DFT results

NaBC in P63/mmc, (11-20) surface, 4.2 Å film; DFT-PBEsol; EA 2.69 eV
CrFe3Co4 in Fmm2; DFT-PBEsol; DOS near EF (about ±0.4 eV) 1.453 states/eV per atom; spin polarization P close to the Fermi level 19.41 %; highest spin moment of any atom 0.938 Bohr magnetons; excess enthalpy over a mechanical mixture of Pmma CrCo and Pmma FeCo -32.18 meV/atom